PBEsol gives cubic CuPd$_{2}$Zn in Fm-3m (+0.8% biaxial strain in the (110) plane) (remark: without LO-TO splitting) a highest-frequency Γ mode without LO–TO splitting of 221 1/cm.
r2SCAN gives cubic RuLuNaH$_{6}$ in F-43m (remark: doubtful) a hole conductivity effective mass (directional harmonic mean) of 9.233 m₀.